formula; theory; remark; result
homogeneous gas reaction TiCl₃ + H → TiCl₂ + HCl (abstraction by H); ωB97M-V//ωB97X-D3(BJ); this method missed its lab check on transition metals' reaction enthalpies; "reaction enthalpy at 298 K -9.9 kJ/mol; Gibbs energy of reaction at 100 °C and 1 bar -22.3 kJ/mol; Gibbs energy of reaction at 200 °C and 1 bar -25.2 kJ/mol; Gibbs energy of reaction at 300 °C and 1 bar -27.8 kJ/mol; Gibbs energy of reaction at 400 °C and 1 bar -30.2 kJ/mol"
gas-phase reaction AsH2(tBu) + HF → AsH(tBu)F + H2; ωB97M-V//PBE0-D3(BJ); -; "reaction enthalpy at 298 K -2.9 kJ/mol; Gibbs energy of reaction at 298 K and 1 bar 2 kJ/mol; Gibbs energy of reaction at 500 K and 1 bar 6 kJ/mol; Gibbs energy of reaction at 700 K and 1 bar 10 kJ/mol"